[DFT-r2SCAN] AgNa5As2 (C2/m): unit cell dimension a = 8.693 Å, unit cell dimension b = 5.014 Å, c-axis length = 9.077 Å, density = 3.300 g/cm^3, average distance from each atom to its closest neighbor = 2.833 Å, mean separation ⟨d⟩ between silver and its 2 closest neighbors = 2.494 Å
[r2SCAN-L] RuTi3 (Fm-3m): N(E) within ~0.2 eV of E_F = 0.841 states/eV per atom, average band velocity magnitude at E_F = 3.698 10⁵ m/s, spin polarization near the Fermi level = -1.75 %, largest on-site spin moment = 1.174 μB